Calculated properties

Within DFT (r2SCAN), IrPdZnIn [F-43m, no. 216] is found to have a color coordinate L* of 80, a color coordinate a* of -4, a b* of 10 and a C* of 11.
HfMnB4 [P6/mmm, no. 191] was studied in DFT (r2SCAN), where its unscreened Drude plasma energy equals 2.95 eV, its minimum principal-axis bare plasma energy ħω_p,min equals 2.23 eV, its first (lowest) plasmon energy equals 23.29 eV, its percentage of solar radiation absorbed by an opaque slab equals 46 %, its fraction of daylight transmitted by a 10-nm-thick film equals 23 % and its hyperbolic window width equals 0.00 eV.
C12H12Cl2N2O3 [P-1, no. 2] was studied in r²SCAN+rVV10 shifted to the HSE06 gap, where its static refractive index n(0) equals 1.85, its high-frequency dielectric constant equals 3.41, its real part of the complex refractive index at 589 nm equals 1.98, its birefringence in the long-wavelength limit equals 0.668, its birefringence Δn at 589 nm equals 0.928 and its photon energy at which the direct absorption coefficient reaches 1 μm⁻¹ equals 3.08 eV.
Within DFT (r2SCAN), the Mössbauer hyperfine parameters of 119Sn in Hf3Sn [Pm-3m, no. 221] is found to have a δIS (Sn, rel. to CaSnO3 or SnO2) of 1.37 mm/s and a ΔEQ(Sn) of 0.00 mm/s.
Ba3CuPu2O9 [C2/m, no. 12] was studied in r²SCAN shifted to the HSE06 gap, where its static refractive index n(0) equals 2.22, its high-frequency dielectric constant equals 4.95, its real part of the complex refractive index at 589 nm equals 2.33, its birefringence in the long-wavelength limit equals 0.036, its birefringence Δn at 589 nm equals 0.042 and its photon energy at which the direct absorption coefficient reaches 1 μm⁻¹ equals 2.91 eV.
Within hybrid DFT (HSE06), C20H20Br4I2N4 [P-1, no. 2] is found to have a calculated smallest direct gap of 3.19 eV, a calculated band-gap energy (incl. SOC) of 3.16 eV and a calculated smallest same-k valence-to-conduction gap with SOC of 3.20 eV.
Within DFT (r2SCAN), K2TiMo3O12 [R-3m, no. 166] is found to have a mh* (ab plane) of 2.4 m_0 and a c-axis hole effective mass of 1.5 m_0.
RhIr2Pt6 [Fmmm, no. 69] was studied in DFT (r2SCAN), where its calculated band-gap energy (incl. SOC) equals 0.00 eV.
Gd3Pt5 [P-62m, no. 189] was studied in DFT (r2SCAN), where its total DOS at the Fermi energy calculated with SOC equals 0.39 per eV per atom.
TiTcRhGe [F-43m, no. 216] was studied in r²SCAN shifted to the HSE06 gap, where its linear absorption coefficient (direct transitions, 589 nm) equals 28 per μm and its photovoltaic efficiency limit of a 0.5 μm film from direct optical transitions equals 19.0 %.
Sr6Fe5O15 [P1] was studied in r²SCAN+U, where its conduction-band density-of-states effective mass equals 5.3 m_0, its effective density of states in the conduction band at 300 K equals 3.1e+20 cm⁻³, its separation between the lowest conduction band and the next one of the same spin equals 0.48 eV, its energy separation to the opposite-spin conduction band minimum equals 0.12 eV, its hole effective mass mh* equals 9.1 m_0 and its valence-band density-of-states effective mass equals 6.5 m_0.
Within hybrid DFT (HSE06), KFePaO5 [C2/c, no. 15] is found to have a calculated energy gap of 1.66 eV.
Within r²SCAN+U+rVV10, LiSrMnCl6 [C2, no. 5] is found to have a 3d orbital population per Mn atom (occupied states) of 5.0, a barycentre of the filled part of the Mn 3d band referenced to the valence band edge Ev of -3.78 eV, a 3p orbital population per Cl atom (occupied states) of 5.6 and a barycentre of the filled part of the Cl 3p band referenced to the valence band edge Ev of -1.93 eV.
Within DFT (r2SCAN), Zr2PtBe2 [P4/mbm, no. 127] is found to have a ⟨q_Bader⟩(Zr) of 1.42 e and a ⟨q_Bader⟩(Pt) of -2.93 e.
Within DFT (r2SCAN), CaPt4In6 [P-6m2, no. 187] is found to have a mean atomic volume of 20.8 Å³/atom.
Within DFT (r2SCAN), BaCa2Ga2 [C2/m, no. 12] is found to have a (ρλ)_max (worst transport axis) of 44.9 ×10⁻¹⁶ Ω m² and a transport spin polarization of 9 %.
Within r²SCAN+rVV10, CsGeTaSe5 [P-1] is found to have an avg. Bader vol. (Cs) of 37.2 Å^3, an avg. Bader vol. (Ge) of 15.1 Å^3, an avg. Bader vol. (Ta) of 13.6 Å^3 and an avg. Bader vol. (Se) of 33.1 Å^3.
Within r²SCAN+rVV10, Na4PoSe [P4/mmm, no. 123] is found to have an electric field gradient Vzz at Na of -0.174 ×10²¹ V/m², an electric field gradient asymmetry η at the sodium nucleus of 0.92, a size of the Na NMR quadrupolar coupling CQ of 0.436 MHz, a highest pure quadrupole resonance frequency of sodium of 0.247 MHz, an electric field gradient Vzz at Po of 14.0 ×10²¹ V/m² and an electric field gradient asymmetry η at the polonium nucleus of 0.00.
KCrP2SeS6 [C2, no. 5] was studied in r²SCAN+rVV10, where its shortest P–S distance equals 2.01 angstrom, its shortest P–Se distance equals 2.29 angstrom, its shortest Cr–S distance equals 2.41 angstrom and its shortest K–S distance equals 3.36 angstrom.
C15H17ClO [P21, no. 4] was studied in r²SCAN+rVV10, where its electron effective mass m* equals 6.00 m_0.
SrHgBe2F8 [C2/m] was studied in r²SCAN + SOC, where its hole-band spin splitting equals 0.00 meV, its spin-splitting coefficient αVB equals 0.00 eV Å, its conduction-band spin splitting equals 0.00 meV and its k-linear conduction-band spin-splitting coefficient equals 0.00 eV Å.
Within DFT (r2SCAN), SrMg9Cu3 [C2/m, no. 12] is found to have a shear modulus G of 23.0 GPa, an elastic modulus of 59.1 GPa, a transverse contraction ratio of 0.28, a density ρ of 3.07 g/cm³, an inverse volume compressibility of 45.4 GPa and a universal anisotropy index A^U of 0.66.
Within DFT (r2SCAN), La5ScMg6 [Cmmm, no. 65] is found to have a (ρλ)_max (worst transport axis) of 27.7 ×10⁻¹⁶ Ω m² and a transport spin polarization of -9 %.
VRhIr [Cmcm] was studied in DFT (r2SCAN), where its average interband ε₂ between 800 and 2500 nm equals 71.